Computed values

We ran r2SCAN+rVV10 on a top Hf atom (originally bonded to already come out onto the surface, 6.3 Å from its site, and has 6 F) carrying 2 acnac (the surface has 2 F fewer; acnac = 4-iminopent-2-en-2-olate) on fluorinated m-HfO₂(1̄11) with 18.3 F/nm² (with surface reconstruction, 1.31 nm² surface cell) (remark: the surface has many rebuilt forms, and lower ones may exist; the surface is metastable, as it has a lower form) and found that its QTAIM charge of the Hf atom is 2.74 e, its total ligand charge by Bader partitioning is -1.02 e, its displacement of the Hf atom away from the surface is -0.26 Å, its length of the shortest bond between Hf and a surface atom is 2.18 Å and its number of surface bonds retained by the Hf atom is 3.
We ran r²SCAN on Hf on Ti's site in cubic SrTiO3 [Pm-3m] and found that its Bader charge of the Hf atom in charge state 0 is 2.65 e.
We ran r²SCAN on the Hf_Pb defect in tetragonal PbTiO₃ [P4mm] and found that its Bader charge of the Hf atom in charge state +2 is 2.77 e.
We ran r2SCAN+rVV10 on a top Hf atom (originally bonded to 6 F) carrying 3 OCH3 (the surface has 3 F fewer) on HfF4(100) (1.52 nm² cell) (remark: a state may be metastable) and found that its QTAIM charge of the Hf atom is 2.78 e, its total ligand charge by Bader partitioning is -1.83 e, its displacement of the Hf atom away from the surface is 0.05 Å, its length of the shortest bond between Hf and a surface atom is 2.07 Å and its number of surface bonds retained by the Hf atom is 3.
We ran r2SCAN+rVV10 on a top Hf atom (originally bonded to 6 F) carrying 1 Br (the surface has 1 F fewer) on a-HfOF₂ (1.39 nm² surface cell) (remark: one site of one small amorphous model) and found that its QTAIM charge of the Hf atom is 2.78 e, its displacement of the Hf atom away from the surface is 0.04 Å, its length of the shortest bond between Hf and a surface atom is 2.01 Å and its number of surface bonds retained by the Hf atom is 5.
When Hf on Si's site in α-quartz SiO2 [P3221] is calculated with r²SCAN, the Bader charge of the Hf atom in charge state 0 is 2.68 e and the Bader charge of the Hf atom in charge state -2 is 2.55 e.
When Hf on B's site in zinc-blende BP [F-43m] is calculated with r²SCAN, the Bader charge of the Hf atom in charge state +1 is 1.67 e and the Bader charge of the Hf atom in charge state 0 is 1.61 e.
We ran r²SCAN on the Hf_Zr defect in ordered PbZr₀.₅Ti₀.₅O₃ [R3m] (remark: this charge state isn't settled) and found that its Bader charge of the Hf atom in charge state +4 is 2.67 e and its Bader charge of the Hf atom in charge state 0 is 2.67 e.
We ran r2SCAN+rVV10 on a top Hf atom (originally bonded to 6 O) carrying 3 OCH3 (the surface has 3 H on its O atoms) on uncovered monoclinic HfO₂ (1̄11) (1.31 nm² surface cell) (remark: a state may be metastable) and found that its QTAIM charge of the Hf atom is 2.76 e, its total ligand charge by Bader partitioning is -2.06 e, its displacement of the Hf atom away from the surface is 0.33 Å, its length of the shortest bond between Hf and a surface atom is 2.18 Å and its number of surface bonds retained by the Hf atom is 5.
We ran r2SCAN+rVV10 on a top Hf atom (originally bonded to 6 F) carrying 1 SCH3 (the surface has 1 F fewer) on (100) HfF₄ surface (1.52 nm² surface cell) and found that its QTAIM charge of the Hf atom is 2.79 e, its total ligand charge by Bader partitioning is -0.47 e, its displacement of the Hf atom away from the surface is 0.04 Å, its length of the shortest bond between Hf and a surface atom is 2.02 Å and its number of surface bonds retained by the Hf atom is 4.
When the Hf_Ta defect in LiNbO3-type LiTaO₃ is calculated with r²SCAN, the Bader charge of the Hf atom in charge state +3 is 2.68 e and the Bader charge of the Hf atom in charge state -1 is 2.72 e.
We ran HSE on Hf on Mo's site beside a vacancy of Se in free-standing monolayer 2H-MoSe2 (remark: such sites, shapes and spins missed their lab check) and found that its Bader charge of the Hf atom in charge state -1 is 1.81 e, its N_↑ − N_↓ (q = -2) is 0.0 μ_B, its distance from Hf to the nearest Se atom, charge state q = -2 is 2.60 Å and its Bader charge of the Hf atom in charge state -2 is 1.79 e.
We ran r²SCAN on the Hf_C defect in C [Fd3̄m] and found that its Bader charge of the Hf atom in charge state +1 is 1.88 e, its Bader charge of the Hf atom in charge state 0 is 1.80 e and its Bader charge of the Hf atom in charge state -1 is 1.59 e.
We ran r2SCAN+rVV10 on the Hf_As defect in monoclinic As₂Se₃ [P2₁/c] (occupying 4e with 3 Se neighbours at an average 2.42 Å) (remark: this charge state isn't settled) and found that its Bader charge of the Hf atom in charge state -1 is 2.02 e.
We ran r2SCAN+rVV10 on the Hf_In defect in zinc-blende InSb and found that its Bader charge of the Hf atom in charge state +1 is 1.62 e.
When Hf on Zn's site in MgZnO2 [Pmc21] (an ordered alloy) is calculated with r²SCAN, the Bader charge of the Hf atom in charge state +2 is 2.58 e.
We ran r²SCAN on the Hf_Cd defect in zinc-blende CdS and found that its Bader charge of the Hf atom in charge state +2 is 2.20 e.
When Hf on Nb's site in B-Nb2O5 [C2/c] is calculated with r²SCAN, the Bader charge of the Hf atom in charge state -1 is 2.74 e.
When the Hf_Sc defect in ordered Sc₀.₁₂₅Al₀.₈₇₅N [Cm] (ordered alloy) is calculated with r²SCAN, the Bader charge of the Hf atom in charge state +1 is 2.33 e.